Computed values

PBE0-D3(BJ) run on gaseous ScCp2(NHtBu) finished: shortest centre–ligand Sc–C bond length = 2.468 angstrom, upper end of the range of central Sc to ligand C distances = 2.501 angstrom, R(Sc-N), central atom-ligand = 2.011 angstrom, IAO atomic charge at the Sc center = 1.28 e, atoms-in-molecules (AIM) charge of the central Sc atom = 1.86 e
PBE0-D3(BJ) run on gaseous ScCp2Cl finished: shortest centre–ligand Sc–C bond length = 2.453 angstrom, upper end of the range of central Sc to ligand C distances = 2.468 angstrom, R(Sc-Cl), central atom-ligand = 2.364 angstrom, IAO atomic charge at the Sc center = 1.29 e, atoms-in-molecules (AIM) charge of the central Sc atom = 1.85 e
PBE0-D3(BJ) run on gaseous ScCp2(iBu) finished: shortest centre–ligand Sc–C bond length = 2.222 angstrom, upper end of the range of central Sc to ligand C distances = 2.488 angstrom, IAO atomic charge at the Sc center = 1.25 e, atoms-in-molecules (AIM) charge of the central Sc atom = 1.79 e
PBE0-D3(BJ) run on gaseous [Sc(iPr)3]2 finished: shortest centre–ligand Sc–C bond length = 2.208 angstrom, upper end of the range of central Sc to ligand C distances = 2.381 angstrom, IAO atomic charge at the Sc center = 1.23 e, atoms-in-molecules (AIM) charge of the central Sc atom = 1.83 e, separation of the two central atoms = 3.073 angstrom
ωB97X-D3(BJ) run on gaseous ScCp3⁻, doublet, anion of: tris(cyclopentadienyl)scandium finished: minimum Sc–C distance between central atom and ligand = 2.617 angstrom, center-to-ligand d_max(Sc–C) = 2.635 angstrom, Cp–Sc–Cp bond angle = 120 deg
PBE0-D3(BJ) run on gaseous [ScEt3]2 finished: shortest centre–ligand Sc–C bond length = 2.198 angstrom, upper end of the range of central Sc to ligand C distances = 2.366 angstrom, IAO atomic charge at the Sc center = 1.29 e, atoms-in-molecules (AIM) charge of the central Sc atom = 1.86 e, separation of the two central atoms = 3.063 angstrom
PBE0-D3(BJ) run on gaseous [Sc(vinyl)3]2 finished: shortest centre–ligand Sc–C bond length = 2.146 angstrom, upper end of the range of central Sc to ligand C distances = 2.443 angstrom, IAO atomic charge at the Sc center = 1.16 e, atoms-in-molecules (AIM) charge of the central Sc atom = 1.86 e, separation of the two central atoms = 2.633 angstrom
PBE0-D3(BJ) run on gaseous ScCp2(NMe2) finished: shortest centre–ligand Sc–C bond length = 2.473 angstrom, upper end of the range of central Sc to ligand C distances = 2.505 angstrom, R(Sc-N), central atom-ligand = 2.038 angstrom, IAO atomic charge at the Sc center = 1.30 e, atoms-in-molecules (AIM) charge of the central Sc atom = 1.86 e